The band of the Si-O stretch of OH bonded to Si (one mode per cell) at the reacting site after the step O-Hf(C5H5)(NMe2)(OH)* + H2O → O-Hf(C5H5)(OH)2* + HNMe2 (earlier: HfCp(NMe2)3 binds at O-H and loses NMe2 as HNMe2, then H2O replaces the grafted group's NMe2 with OH, releasing HNMe2) on α-cristobalite SiO2(101) with 4.9 single silanols per nm² (1.6 nm² cell) was studied in r2SCAN+rVV10 (remark: not checked against measurements; the product may have lower forms), where its IR band intensity per simulation cell (electric field along the surface normal) equals 58 km/mol.

Within rev-vdW-DF2, the band of the bend of OH bonded to two Hf (mixed with the symmetric Hf-O stretch of O bonded to two Hf; the 5th highest in wavenumber of 5 such; one mode per cell) at the reacting site after the step O-H* + (O)2HfCl2* → (O)3HfCl* + HCl (earlier: HfCl4 binds at O-H and loses Cl as HCl, then the grafted group loses Cl as HCl to another O-H; one surface proton had also moved) on hydroxylated monoclinic HfO2(001), with 7.6 bridging OH per nm² (1.1 nm² cell) (remark: not checked against measurements; the product may have lower forms; less sure, as it couples to atoms that were held) is found to have an IR band intensity per simulation cell (electric field along the surface normal) of 34 km/mol.